DFT results

Crystal	Symmetry	System	Theory	Result
AgInMgSn	#156	on the lattice of MgPdInSn	DFT (PBEsol)	ρ0λ within the basal plane 14.71 10⁻¹⁶ Ω m²; product of resistivity and electron mean free path along the c direction 16.64 10⁻¹⁶ Ω m²
Ge2LaNi2Ta	#164	-	DFT (PBEsol)	ρ0λ within the basal plane 13.05 10⁻¹⁶ Ω m²; product of resistivity and electron mean free path along the c direction 18.86 10⁻¹⁶ Ω m²; Poisson's ratio (Voigt–Reuss–Hill average) 0.288; polycrystalline longitudinal sound velocity 4.810 km/s; aggregate shear-wave velocity VS 2.624 km/s; Debye temperature ΘD from the average sound velocity 337.5 K
NbNi2Rh	#123	-	DFT (r2SCAN)	ρ0λ within the basal plane 32.79 10⁻¹⁶ Ω m²; product of resistivity and electron mean free path along the c direction 37.21 10⁻¹⁶ Ω m²
AuCd	#123	-	DFT (PBEsol)	ρ0λ within the basal plane 9.154 10⁻¹⁶ Ω m²; product of resistivity and electron mean free path along the c direction 9.030 10⁻¹⁶ Ω m²
Pt2SrZn3	#191	-	DFT (PBEsol)	ρ0λ within the basal plane 14.96 10⁻¹⁶ Ω m²; product of resistivity and electron mean free path along the c direction 6.987 10⁻¹⁶ Ω m²; Poisson's ratio (Voigt–Reuss–Hill average) 0.317; polycrystalline longitudinal sound velocity 4.013 km/s; aggregate shear-wave velocity VS 2.077 km/s; Debye temperature ΘD from the average sound velocity 264.4 K
MgZrRuAg	P4mm	-	DFT (r2SCAN)	ρ0λ within the basal plane 19.76 10⁻¹⁶ Ω m²; product of resistivity and electron mean free path along the c direction 11.12 10⁻¹⁶ Ω m²
body-centered tetragonal In	-	+2% uniaxial strain along [001]	DFT (PBEsol)	ρ0λ within the basal plane 7.527 10⁻¹⁶ Ω m²; product of resistivity and electron mean free path along the c direction 7.065 10⁻¹⁶ Ω m²
CNTiV	#160	-	vdW-DF2	ρ0λ within the basal plane 8.180 10⁻¹⁶ Ω m²; product of resistivity and electron mean free path along the c direction 14.48 10⁻¹⁶ Ω m²
Mg2HfIn	P4/mmm	-	DFT (r2SCAN)	ρ0λ within the basal plane 17.94 10⁻¹⁶ Ω m²; product of resistivity and electron mean free path along the c direction 17.32 10⁻¹⁶ Ω m²
LaMgSn	#129	-	DFT (PBEsol)	ρ0λ within the basal plane 21.49 10⁻¹⁶ Ω m²; product of resistivity and electron mean free path along the c direction 31.32 10⁻¹⁶ Ω m²; Poisson's ratio (Voigt–Reuss–Hill average) 0.276; polycrystalline longitudinal sound velocity 4.085 km/s; aggregate shear-wave velocity VS 2.272 km/s; Debye temperature ΘD from the average sound velocity 249.6 K
AgScSi	#187	-	DFT (r2SCAN)	ρ0λ within the basal plane 17.60 10⁻¹⁶ Ω m²; product of resistivity and electron mean free path along the c direction 9.845 10⁻¹⁶ Ω m²
AuCuPd2	#123	-	DFT (r2SCAN)	ρ0λ within the basal plane 8.311 10⁻¹⁶ Ω m²; product of resistivity and electron mean free path along the c direction 12.83 10⁻¹⁶ Ω m²
NiAuSn2	P-3m1	-	DFT (PBEsol)	ρ0λ within the basal plane 9.086 10⁻¹⁶ Ω m²; product of resistivity and electron mean free path along the c direction 14.01 10⁻¹⁶ Ω m²
BGaIrNi2	#123	-	DFT (PBEsol)	ρ0λ within the basal plane 10.93 10⁻¹⁶ Ω m²; product of resistivity and electron mean free path along the c direction 12.88 10⁻¹⁶ Ω m²; Poisson's ratio (Voigt–Reuss–Hill average) 0.387
AuCoCuSn	#156	at 15 GPa	DFT (r2SCAN)	ρ0λ within the basal plane 11.49 10⁻¹⁶ Ω m²; product of resistivity and electron mean free path along the c direction 17.90 10⁻¹⁶ Ω m²
BaScSe2	#166	-	DFT (r2SCAN)	ρ0λ within the basal plane 18.21 10⁻¹⁶ Ω m²
bcc Ba	-	+3% biaxial strain in the (001) plane	DFT (r2SCAN)	ρ0λ within the basal plane 26.60 10⁻¹⁶ Ω m²; product of resistivity and electron mean free path along the c direction 29.30 10⁻¹⁶ Ω m²; E_strained − E_unstrained 4.658 meV/atom; ⟨σ∥⟩ (tension positive) 0.371 GPa
GaInScY	#99	-	DFT (r2SCAN)	ρ0λ within the basal plane 18.10 10⁻¹⁶ Ω m²; product of resistivity and electron mean free path along the c direction 18.75 10⁻¹⁶ Ω m²
B2Co2Mo	#139	-	DFT (PBEsol)	ρ0λ within the basal plane 9.627 10⁻¹⁶ Ω m²; product of resistivity and electron mean free path along the c direction 4.953 10⁻¹⁶ Ω m²; Poisson's ratio (Voigt–Reuss–Hill average) 0.257; polycrystalline longitudinal sound velocity 8.165 km/s; aggregate shear-wave velocity VS 4.669 km/s; Debye temperature ΘD from the average sound velocity 739.4 K
CaRh2GaGe	I4mm	-	DFT (PBEsol)	ρ0λ within the basal plane 16.90 10⁻¹⁶ Ω m²; product of resistivity and electron mean free path along the c direction 11.54 10⁻¹⁶ Ω m²; Poisson's ratio (Voigt–Reuss–Hill average) 0.302; polycrystalline longitudinal sound velocity 4.926 km/s; aggregate shear-wave velocity VS 2.625 km/s; Debye temperature ΘD from the average sound velocity 335.3 K
Cu2TaW	#187	on the lattice of TiTaCu2	DFT (PBEsol)	ρ0λ within the basal plane 6.553 10⁻¹⁶ Ω m²; product of resistivity and electron mean free path along the c direction 13.72 10⁻¹⁶ Ω m²
Mo3WZr2	#166	-	DFT (PBEsol)	ρ0λ within the basal plane 11.39 10⁻¹⁶ Ω m²; product of resistivity and electron mean free path along the c direction 12.52 10⁻¹⁶ Ω m²; Poisson's ratio (Voigt–Reuss–Hill average) 0.351; polycrystalline longitudinal sound velocity 5.470 km/s; aggregate shear-wave velocity VS 2.620 km/s; Debye temperature ΘD from the average sound velocity 335.5 K
Cu3PtRh2	#156	-	DFT (PBEsol)	ρ0λ within the basal plane 5.553 10⁻¹⁶ Ω m²; product of resistivity and electron mean free path along the c direction 10.27 10⁻¹⁶ Ω m²; Poisson's ratio (Voigt–Reuss–Hill average) 0.319; polycrystalline longitudinal sound velocity 5.239 km/s; aggregate shear-wave velocity VS 2.699 km/s; Debye temperature ΘD from the average sound velocity 383.6 K
AgCuIr2	#123	on the lattice of RuIr2Cu	DFT (r2SCAN)	ρ0λ within the basal plane 4.384 10⁻¹⁶ Ω m²; product of resistivity and electron mean free path along the c direction 6.178 10⁻¹⁶ Ω m²
Zr2N	R-3m	-	SOGGA	ρ0λ within the basal plane 11.05 10⁻¹⁶ Ω m²; product of resistivity and electron mean free path along the c direction 9.211 10⁻¹⁶ Ω m²
hcp Zn	P63/mmc	started as hcp	r2SCAN+D3(BJ)	ρ0λ within the basal plane 10.69 10⁻¹⁶ Ω m²; product of resistivity and electron mean free path along the c direction 7.547 10⁻¹⁶ Ω m²
Ga2IrLaRu	#119	-	DFT (PBEsol)	ρ0λ within the basal plane 28.21 10⁻¹⁶ Ω m²; product of resistivity and electron mean free path along the c direction 18.04 10⁻¹⁶ Ω m²; Poisson's ratio (Voigt–Reuss–Hill average) 0.357; polycrystalline longitudinal sound velocity 4.197 km/s; aggregate shear-wave velocity VS 1.979 km/s; Debye temperature ΘD from the average sound velocity 251.3 K
PdIrGe	P63mc	-	DFT (PBEsol)	ρ0λ within the basal plane 10.26 10⁻¹⁶ Ω m²; product of resistivity and electron mean free path along the c direction 21.82 10⁻¹⁶ Ω m²; Poisson's ratio (Voigt–Reuss–Hill average) 0.377; polycrystalline longitudinal sound velocity 4.303 km/s; aggregate shear-wave velocity VS 1.912 km/s; Debye temperature ΘD from the average sound velocity 261.3 K
CdSe	Fm-3m	+2% biaxial strain in the (001) plane, other dimensions held	DFT (PBEsol)	ρ0λ within the basal plane 53.29 10⁻¹⁶ Ω m²; product of resistivity and electron mean free path along the c direction 34.78 10⁻¹⁶ Ω m²; E_strained − E_unstrained 8.599 meV/atom; ⟨σ∥⟩ (tension positive) 2.926 GPa
Ti3Ru	P4/mmm	-	DFT (r2SCAN)	ρ0λ within the basal plane 7.565 10⁻¹⁶ Ω m²; product of resistivity and electron mean free path along the c direction 12.49 10⁻¹⁶ Ω m²; structural energy difference relative to the Immm form 46.01 meV/atom
AgCu	P4/nmm	-	DFT (r2SCAN)	ρ0λ within the basal plane 7.508 10⁻¹⁶ Ω m²; product of resistivity and electron mean free path along the c direction 9.125 10⁻¹⁶ Ω m²
body-centered cubic Mo	-	+1.6% biaxial strain in the (111) plane	revTPSS	ρ0λ within the basal plane 6.213 10⁻¹⁶ Ω m²; product of resistivity and electron mean free path along the c direction 6.275 10⁻¹⁶ Ω m²; ⟨σ∥⟩ (tension positive) 7.188 GPa